{"formula": "Cs2PdI2Cl4", "sg": "I4/mmm", "xc": "strained cells' levels (r2SCAN, without spin-orbit coupling)", "DP constant for holes [eV]": 1.3}